Simulation summary

* Al1 Co1 Fe1 Ga1 (P4mm), Zn_Ga, substitution level 1/8: MACE-MPA-0 (machine-learned potential) substitution energy 0.53 eV
* maldonite (Au2Bi): LAK mean density of states in a window of roughly ±0.4 eV centred on E_F 0.273 states/eV per atom
* HfPtS2Se2 (Pm): HSE06@PBE computed minimum direct energy gap 1.384 eV
* In1 Ni2 Ti2 (P42/mnm), (100) face, 3.4 Å thick film: PBEsol work function Φ 3.99 eV
* Sn2GeSiO8 (Pmmm), Bi substituting for Sn (site 2 of 2), 1 in 8: PBE substitution energy 3.07 eV
* ordered PdSe0.5Te0.5 (P-6m2), (11-20) face, 8.1 Å thick film: PBE mean density of states in a window of roughly ±0.2 eV centred on E_F 0.568 states/eV per atom
* C2 Ta1 V1 (P4/mmm), neutral N_i, simulation box of 32 atoms: r2SCAN largest host-atom relaxation distance 0.375 angstrom
* Ga1 O6 Sc3 (R3): MACE-MPA-0+D3(BJ) (machine-learned potential) ΔE_mix vs. R-3 Ga2O3 and R-3 Sc2O3 20.14 meV atom⁻¹
* ScVSi2S2 (P4mm), neutral Si-on-V antisite, 24-atom cell: revPBE mean density of states in a window of roughly ±0.4 eV centred on E_F 0.313 states/eV per atom
* Hf3 Se5 Te1, 2D sheet: LDA CBM depth below vacuum 5.14 eV
* Ge1 Mg6 Si1 Sn1 (Imm2): PBEsol (remark: doubtful: it includes the strain energy of another functional's geometry) E_f -0.20 eV per atom
* CoNiSi2 (Pmc21), (010) surface, 5.8 Å film: PBE mean nearest-neighbour distance 2.232 angstrom, slab thickness d between the centres of the outermost atoms 4.856 angstrom, shortest interatomic distance d_min 2.201 angstrom